| compound | symmetry | theory | result | measured |
|---|---|---|---|---|
| Hg2SbF7 | C2/m | r2SCAN+D4 | calculated density 5.22 g/cm³; energy above the lowest-energy combination of other phases 11 meV/atom | - |
| CaPt2Ga2 | I4/mmm | GGA-PBE | calculated density 9.67 g/cm³; energy above the lowest-energy combination of other phases -26 meV/atom; cohesion energy 4.47 eV/atom; DOS(E_F) 0.44 per eV per atom | - |
| CdAl2S4 | I-42m | r²SCAN | calculated density 3.11 g/cm³; cohesion energy 4.00 eV/atom | CdAl2S4 (thiogallate, I-4): density 3.06 g/cm³ |
| Ga4B6P7O28(PO4)3 | P-4 | r²SCAN | calculated density 3.03 g/cm³; energy above the lowest-energy combination of other phases 19 meV/atom; cohesion energy 5.66 eV/atom | - |
| LiRaCl3 | Pm-3m | r²SCAN | calculated density 4.71 g/cm³; energy above the lowest-energy combination of other phases 19 meV/atom; cohesion energy 3.93 eV/atom | - |
| NiAs-type TiAs | P63/mmc | r²SCAN | calculated density 5.76 g/cm³; energy above the lowest-energy combination of other phases 8 meV/atom; DOS(E_F) 0.82 per eV per atom | - |
| GeOSe | Cmc21 | r2SCAN+rVV10 | calculated density 4.45 g/cm³; energy above the lowest-energy combination of other phases 86 meV/atom; cohesion energy 4.22 eV/atom | - |
| 2H delafossite copper(I) aluminate | - | r²SCAN | calculated density 5.14 g/cm³; energy above the lowest-energy combination of other phases -29 meV/atom; cohesion energy 5.58 eV/atom | CuAlO2 (rhombohedral, R-3m): density 5.104 g/cm³ (X-ray) |
| dihafnium sulfide | P63/mmc | r2SCAN+rVV10 | calculated density 11.22 g/cm³; energy above the lowest-energy combination of other phases -39 meV/atom; cohesion energy 6.68 eV/atom; DOS(E_F) 0.37 per eV per atom | density 11 g/cm³ (x-ray) |
| LaBe2N2 | I41/amd | r²SCAN | calculated density 4.65 g/cm³; energy above the lowest-energy combination of other phases 330 meV/atom; cohesion energy 5.15 eV/atom; DOS(E_F) 0.38 per eV per atom | - |
| BiGeSbSe4 | R3m | r2SCAN+rVV10 | calculated density 6.48 g/cm³; energy above the lowest-energy combination of other phases 30 meV/atom; cohesion energy 3.19 eV/atom | - |
| K4Al3Si3O12Cl | P-43n | r²SCAN | calculated density 2.28 g/cm³; energy above the lowest-energy combination of other phases 3 meV/atom; cohesion energy 5.72 eV/atom | - |
| SrCuSb2 | P4/nmm | r²SCAN | calculated density 6.20 g/cm³; energy above the lowest-energy combination of other phases 32 meV/atom; cohesion energy 3.29 eV/atom; DOS(E_F) 0.44 per eV per atom | - |
| NaBr2(ClO2) | C2 | r²SCAN | calculated density 2.60 g/cm³; energy above the lowest-energy combination of other phases 267 meV/atom; cohesion energy 2.23 eV/atom | - |
| ScTeCl | Pmmn | r2SCAN+rVV10 | calculated density 4.03 g/cm³; energy above the lowest-energy combination of other phases 42 meV/atom; cohesion energy 4.55 eV/atom | - |
| NaAcTi2O6 | R3 | rev-vdW-DF2 | calculated density 6.13 g/cm³ | - |